DFT results

WC predicts that ordered Sc3Bi2Se0.5S0.5 [C2/m] (remark: doubtful: it includes the strain energy of another functional's geometry) has an energy of mixing from Sc3Bi2Se and Sc3Bi2S in the Immm structure of 0.299 meV/atom.
DFT (PBEsol) predicts that Ga2AlP2Sb [I-4m2] has an electron effective mass of 0.10 m_e.
DFT (PBEsol) gives Zn3SeTe2 [Imm2] a transverse speed of sound in a polycrystal of 2.124 km/s and an elastic Debye temperature of 238.5 K.
DFT-LDA predicts that AgAlSeS [I212121] has an energy of mixing from AgAlSe2 and AgAlS2 in the I-42d structure of 5.261 meV/atom.
DFT (r2SCAN) predicts that MgLu2RhO6 [R-3] has a volume of 11.5 Å³/atom.
r2SCAN+SOC gives MoAl3 [P4/mmm] (remark: doubtful) a density of states within about 0.2 eV of the Fermi level of 0.490 states/eV per atom and a mean Fermi velocity of 5.572 10⁵ m/s.
hybrid DFT (HSE06) gives ZrSnS2Se2 [P-3m1] a computed smallest direct gap of 1.624 eV and a hole mass (harmonic mean over directions) of 0.281 m_e.
DFT (PBEsol) gives ScAl5N6 [P3m1] an elastic Debye temperature of 768.1 K.
DFT (PBEsol) gives ordered Cs0.5Rb0.5LiHgTe2 [Cmm2] a computed smallest direct gap of 1.512 eV.
BEEF-vdW gives Pt2S3Te [P3m1] (+1.5% biaxial strain in the (0001) plane) (remark: doubtful: it relaxed to a cell whose proportions differ from the given one's by over 8%) a volume of 22.3 Å³/atom.
Experiment gives unstrained C (diamond, Fd-3m) a highest zone-centre phonon of 1332 cm⁻¹ (single crystal, T2g, Raman). vdW-DF3-opt1 predicts that carbon [R-3m] (shear strain of +2.4% between the [1-100] and [0001] directions) (remark: doubtful: the k-mesh, or the interpolation on it, may be too coarse; without LO-TO splitting) has a highest zone-center phonon of 1584 cm-1.
hybrid DFT (HSE06) gives CsRb2AsF6 [R3] (on the lattice of CsRb2SbF6) a lowest optical phonon at the zone centre (negative if imaginary) of 53.16 cm⁻¹.
HSEsol gives MgAgAs-type ScAuSn (under 4 GPa pressure) a computed band gap of 0.32 eV.
DFT (PBEsol) gives Pt2Zn2Ga [P-3m1] a volume of 16.0 Å³/atom.
PET-OMAD-S (machine-learned potential) gives AlGaSe5 [I-4] a volume of 23.6 Å³/atom.
DFT (PBEsol) gives MoPt2 [Immm] (biaxial ε_∥ = -0.8%, (100) plane) a lowest optical phonon at the zone centre (negative if imaginary) of 114.1 cm⁻¹.
PET-OMAD-S (machine-learned potential) gives LuCuO2 [P63/mmc] a lowest optical phonon at the zone centre (negative if imaginary) of 28.39 cm⁻¹.
AM05 gives Fe7Ga [I4/mmm] (biaxial ε_∥ = +1.5%, (110) plane) a computed band gap of 0.00 eV.
hybrid DFT (HSE06) predicts that Ba3NF3 [Pm-3m] has a computed smallest direct gap of 1.552 eV.
HSE06+D3 predicts that ordered AlTe0.75Se0.25At [P1] (under 2 GPa pressure) has a computed band gap of 1.86 eV.
DFT (PBEsol) gives ordered Sc0.5Al0.5N [P4/mmm] (biaxial ε_∥ = +2.4%, (001) plane) a volume of 10.3 Å³/atom.
DFT (PBEsol) predicts that Ga5P2As2Sb [R3m] (+1% biaxial strain in the (10-10) plane) has a lowest optical phonon at the zone centre (negative if imaginary) of 38.15 cm⁻¹.
DFT (r2SCAN) predicts that YTiRh2 [P4/mmm] has a density of 8.248 g/cm³, a mean distance to the nearest neighbour of 2.746 Å, a lattice constant a of 3.135 Å, a lattice constant c of 7.017 Å and a mean distance from the Rh site to its 13 nearest neighbours of 2.935 Å.
DFT (r2SCAN) gives Ba3MgN2O [P4/mmm] a density of 4.949 g/cm³, a mean distance to the nearest neighbour of 2.362 Å, a lattice constant a of 4.085 Å, a lattice constant c of 9.658 Å and a mean distance from the Mg site to its 2 nearest neighbours of 1.964 Å.
hybrid DFT (HSE06) predicts that NaRuO3 [P21/m] has a largest spin moment on one atom of 0.499 μB.
r2SCAN+D3(BJ) predicts that WSSe [R3m] (under 6 GPa pressure) has a volume of 17.5 Å³/atom.
DFT (r2SCAN) predicts that ZrNi2P2 [I4/mmm] (biaxial ε_∥ = +0.5%, (100) plane) has a lattice constant c of 9.505 Å, a density of 6.925 g/cm³, a mean distance to the nearest neighbour of 2.349 Å, a shortest distance from Ni to its first shell of neighbours of 2.225 Å, a longest distance from Ni to its first shell of neighbours of 2.235 Å and a strain normal to the (100) plane of -0.381 %.
DFT-LDA gives Zr2Co [I4/mcm] a density of states within about 0.4 eV of the Fermi level of 1.135 states/eV per atom.
PET-OMAD-S (machine-learned potential) predicts that LaPt2Sn [R-3m] has a shear modulus (Hill average) of 29.00 GPa, a Young's modulus (Hill average) of 79.33 GPa, an elastic constant C11 of 169.2 GPa, an elastic constant C12 of 92.24 GPa, an elastic constant C13 of 70.02 GPa and an elastic constant C33 of 119.1 GPa.
Measurements on Sc2Si2O7 (thortveitite, C2/m) find a refractive index of 1.809 (single crystal, at 589 nm, greatest principal value). DFT (r2SCAN) gives pyrochlore-type scandium disilicate a mean electronic relative permittivity of 4.112, a long-wavelength refractive index (mean over directions) of 2.028 and a birefringence (extraordinary less ordinary index) of 0.000.
PBEsol+DMFT gives Mn2CoZn [P4mm] a largest lasting moment of a d shell in the paramagnet of 3.512 μB and a largest instantaneous moment of a d shell of 3.655 μB.
hybrid DFT (HSE06) gives Ta2NbGa2 [P4/mbm] (in the Ta2NbSi2 lattice) a lowest optical phonon at the zone centre (negative if imaginary) of 94.38 cm⁻¹.